Calculated properties

a (110)-oriented barium nickel fluoride surface (space group Cmc2_1) (outermost layer F, subsurface Ba, from the bulk band edges) was studied in r2SCAN+U, where its electron affinity χ equals 1.05 eV.

a (010)-oriented CaCTeO5 surface (space group Pbca) (outermost layer O, subsurface Ca, from the bulk band edges) was studied in DFT-r2SCAN, where its electron affinity χ equals 2.32 eV.

Within DFT-HSE06, a (20-1)-oriented ordered Ba0.5Sr0.25Ca0.25Se surface (space group P2/m) (outermost layer a half layer of SrCa, subsurface Se, from the bulk band edges) is found to have an electron affinity χ of 1.61 eV.

a (100)-oriented cesium cobaltinitrite surface (space group Fm-3) (outermost layer a half layer of Cs, subsurface 2 O, from the bulk band edges) was studied in r2SCAN+U, where its electron affinity χ equals 2.44 eV.

a (101)-oriented platinum(II) sulfide surface (space group P4_2/m) (outermost layer Pt, subsurface 2 S, from the bulk band edges) was studied in DFT-r2SCAN, where its electron affinity χ equals 5.04 eV.

Within DFT-HSE06, a (101)-oriented distrontium cuprate surface (space group Immm) (outermost layer Sr, subsurface O, from the bulk band edges) (remark: The ionisation energy lies outside the usual range, so it may be wrong) is found to have an electron affinity χ of -0.50 eV.

Within DFT-HSE06, a (100)-oriented tetragonal barium titanate surface (space group P4mm) (outermost layer TiO2, subsurface BaO, from the bulk band edges) is found to have an electron affinity χ of 3.98 eV. As measured, BaTiO3 (P4mm) has an electron affinity of 3.82 eV.

a (010)-oriented K2AgTaS4 surface (space group Fddd) (outermost layer 2 S, subsurface K2AgTa, from the bulk band edges) was studied in DFT-HSE06, where its electron affinity χ equals 2.79 eV.

Within DFT-HSE06, a (100)-oriented GaTaF6 surface (space group Fm-3m) (outermost layer F, subsurface GaTaF4, from the bulk band edges) is found to have an electron affinity χ of 2.87 eV.

a (10-10)-oriented lanthanum dioxymonocyanamide surface (space group P-3m1) (outermost layer a half layer of CN2, subsurface LaO, from the bulk band edges) was studied in DFT-HSE06, where its electron affinity χ equals 1.21 eV.

a (100)-oriented double perovskite Ba2CaTeO6 surface (outermost layer CaTeO4, subsurface O, from the bulk band edges) was studied in DFT-HSE06, where its electron affinity χ equals 1.09 eV.

The (010) surface of TaON (space group C2/m) (ending in TaON over TaON, from the bulk band edges) was studied in DFT-HSE06, where its electron affinity χ equals 3.81 eV.

a (100)-oriented TiSi2O6 surface (space group C2/c) (outermost layer O, subsurface Ti, from the bulk band edges) was studied in DFT-HSE06, where its electron affinity χ equals 4.00 eV.

Within DFT-HSE06, a (001)-oriented NbSbF10 surface (space group P-1) (outermost layer F, subsurface F, from the bulk band edges) is found to have an electron affinity χ of 5.31 eV.

a (110)-oriented iron aluminate surface (space group I4_1/amd) (outermost layer a half layer of Fe, subsurface 2 O, from the bulk band edges) was studied in r2SCAN+U, where its electron affinity χ equals 1.40 eV.

a (100)-oriented Ni5O8 surface (space group C2/m) (outermost layer Ni, subsurface 4 O, from the bulk band edges) was studied in r2SCAN+U, where its electron affinity χ equals 4.88 eV.